Simulation summary

With r2SCAN, we obtain for the (211) facet of tetragonal Cr5Si3 a work function of 4.61 eV.

Calculations on MgBe2H6 (C2/c) with r2SCANh yield an atomic volume of 9.0 Å3/atom.